triclinic C$_{8}$H$_{6}$EuNO$_{8}$ in No. 2 by r²SCAN+rVV10 => elastic constant (C24) 9.4 GPa, elastic constant (C25) 2.9 GPa, elastic constant (C26) 5.4 GPa, elastic constant (C34) 28.1 GPa, elastic constant (C35) 7.9 GPa, elastic constant (C36) 1.6 GPa
tetragonal YPd$_{2}$Ge$_{2}$ in No. 139 by DFT (r2SCAN) => elastic constant (C11) 176 GPa, elastic constant (C12) 72.0 GPa, elastic constant (C13) 111 GPa, elastic constant (C33) 190 GPa, elastic constant (C44) 47.2 GPa, elastic constant (C66) 29.0 GPa
MgIn11 in P4/mmm by DFT (r2SCAN) (remark: elastically unstable) => elastic constant (C11) 50.3 GPa, elastic constant (C12) 40.7 GPa, elastic constant (C13) 41.0 GPa, elastic constant (C33) 44.5 GPa, elastic constant (C44) -1.9 GPa, elastic constant (C66) 16.6 GPa
monoclinic Sr$_{2}$ZnGa in No. 11 by DFT (r2SCAN) => elastic constant (C46) 2.7 GPa
monoclinic Nb$_{2}$Co$_{3}$B$_{2}$ in No. 12 by DFT (r2SCAN) => elastic constant (C44) 180 GPa, elastic constant (C55) 144 GPa, elastic constant (C66) 201 GPa, elastic constant (C15) 13.5 GPa, elastic constant (C25) 18.7 GPa, elastic constant (C35) -0.3 GPa
triplite (manganese(II) phosphate fluoride) by r²SCAN+U => elastic constant (C46) 3.5 GPa
orthorhombic SrCu$_{3}$Zn in No. 74 by DFT (r2SCAN) => elastic constant (C11) 98.8 GPa, elastic constant (C12) 47.9 GPa, elastic constant (C13) 56.4 GPa, elastic constant (C22) 92.3 GPa, elastic constant (C23) 40.2 GPa, elastic constant (C33) 108 GPa
Mg2RuGa in P63/mmc by DFT (r2SCAN) => elastic constant (C11) 168 GPa, elastic constant (C12) 97.2 GPa, elastic constant (C13) 56.1 GPa, elastic constant (C33) 108 GPa, elastic constant (C44) 43.4 GPa
tetragonal Hf$_{3}$Sb in No. 82 by DFT (r2SCAN) => elastic constant (C16) 3.0 GPa
orthorhombic Sr$_{2}$CaPt in No. 63 by r²SCAN+rVV10 => elastic constant (C11) 53.4 GPa, elastic constant (C12) 15.6 GPa, elastic constant (C13) 19.2 GPa, elastic constant (C22) 37.1 GPa, elastic constant (C23) 9.4 GPa, elastic constant (C33) 43.6 GPa
tetragonal LaHfRh in No. 129 by DFT (r2SCAN) => elastic constant (C11) 132 GPa, elastic constant (C12) 71.7 GPa, elastic constant (C13) 71.7 GPa, elastic constant (C33) 122 GPa, elastic constant (C44) 11.4 GPa, elastic constant (C66) 36.4 GPa
monoclinic SrLaAgTe$_{3}$ in No. 11 by r²SCAN+rVV10 => elastic constant (C46) 0.2 GPa
orthorhombic La$_{3}$Mg$_{2}$Au$_{3}$Al in No. 38 by DFT (r2SCAN) => elastic constant (C44) 21.8 GPa, elastic constant (C55) 33.2 GPa, elastic constant (C66) 35.4 GPa
monoclinic MnPS in No. 14 by DFT (r2SCAN) => elastic constant (C44) 57.7 GPa, elastic constant (C55) 55.9 GPa, elastic constant (C66) 96.7 GPa, elastic constant (C15) -11.0 GPa, elastic constant (C25) -12.0 GPa, elastic constant (C35) -30.9 GPa
GdCu in Pm-3m by DFT (r2SCAN) => elastic constant (C11) 117 GPa, elastic constant (C12) 48.6 GPa, elastic constant (C44) 35.5 GPa
orthorhombic Y$_{4}$AlSe$_{2}$ in No. 63 by r²SCAN+rVV10 => elastic constant (C44) 18.7 GPa, elastic constant (C55) 38.9 GPa, elastic constant (C66) 64.5 GPa
Ni2Ir in C2/m by DFT (r2SCAN) => elastic constant (C44) 123 GPa, elastic constant (C55) 74.3 GPa, elastic constant (C66) 97.6 GPa, elastic constant (C15) 16.2 GPa, elastic constant (C25) -14.1 GPa, elastic constant (C35) -4.4 GPa
monoclinic Sr$_{2}$Ir(OH)$_{8}$ in No. 14 by DFT (r2SCAN) => elastic constant (C44) 36.1 GPa, elastic constant (C55) 28.7 GPa, elastic constant (C66) 31.1 GPa, elastic constant (C15) 0.5 GPa, elastic constant (C25) 4.1 GPa, elastic constant (C35) 7.3 GPa
triclinic Mn$_{2}$Al$_{3}$ in No. 2 by DFT (r2SCAN) => elastic constant (C24) -1.3 GPa, elastic constant (C25) -2.7 GPa, elastic constant (C26) -4.1 GPa, elastic constant (C34) 3.3 GPa, elastic constant (C35) 0.9 GPa, elastic constant (C36) 21.7 GPa
monoclinic SrAg$_{2}$SiSe$_{2}$S$_{2}$ in No. 5 by DFT (r2SCAN) => elastic constant (C46) -0.2 GPa
trigonal Ba$_{3}$HfZr$_{2}$O$_{9}$ in No. 164 by DFT (r2SCAN) => elastic constant (C11) 299 GPa, elastic constant (C12) 94.8 GPa, elastic constant (C13) 104 GPa, elastic constant (C33) 291 GPa, elastic constant (C44) 111 GPa, elastic constant (C14) -12.4 GPa
monoclinic Ba$_{2}$LaHfO$_{6}$ in No. 12 by DFT (r2SCAN) => elastic constant (C46) -8.3 GPa
orthorhombic Sc$_{6}$Ir$_{5}$Ag in No. 71 by DFT (r2SCAN) => elastic constant (C44) 74.6 GPa, elastic constant (C55) 17.7 GPa, elastic constant (C66) 73.9 GPa
tetragonal LaMg$_{3}$Rh$_{4}$ in No. 123 by DFT (r2SCAN) => elastic constant (C11) 174 GPa, elastic constant (C12) 73.7 GPa, elastic constant (C13) 85.6 GPa, elastic constant (C33) 171 GPa, elastic constant (C44) 43.4 GPa, elastic constant (C66) 47.2 GPa